When solid C20H34Ge2N4 (SMILES CC[N]1[Ge][N](CC)c2cc3c(cc21)[N](CC(C)(C)C)[Ge][N]3CC(C)(C)C) (molecular crystal, space group P21/c, 4 formula units per primitive cell) is calculated with r2SCAN+rVV10//rev-vdW-DF2 (remark: the same calculation in rev-vdW-DF2 missed its lab check on differences between like compounds), the electronic sublimation energy (no vibrational corrections) is 167.8 kJ/mol and the molar enthalpy of sublimation at T = 298 K, taken as the electronic sublimation energy minus 2RT is 162.9 kJ/mol.

When solid C5H10Si (SMILES C#C[Si](C)(C)C) (molecular crystal, space group P21, 6 formula units per primitive cell) is calculated with PBE0-D4//rev-vdW-DF2 (remark: the same calculation in rev-vdW-DF2 missed its lab check on differences between like compounds), the electronic sublimation energy (no vibrational corrections) is 50.9 kJ/mol, the subl. enthalpy (298 K) is 46.7 kJ/mol and the D4 term of the sublimation energy excluding zero-point and thermal effects is 50.7 kJ/mol.

When HgBr<sub>2</sub> in the solid state (molecular crystal, space group Cmc21, 2 formula units per primitive cell) is calculated with r2SCAN+rVV10//rev-vdW-DF2 (remark: the same calculation in rev-vdW-DF2 missed its lab check on differences between like compounds), the electronic sublimation energy (no vibrational corrections) is 92.8 kJ/mol and the subl. enthalpy (298 K) is 89.2 kJ/mol.

We ran r2SCAN-D4//rev-vdW-DF2 on solid-state Mn(CO)5I (molecular crystal, space group Cmcm, 2 formula units per primitive cell) (remark: the same calculation in rev-vdW-DF2 missed its lab check on differences between like compounds) and found that its electronic sublimation energy (no vibrational corrections) is 73.4 kJ/mol, its subl. enthalpy (298 K) is 68.6 kJ/mol and its D4 term of the sublimation energy excluding zero-point and thermal effects is 43.6 kJ/mol.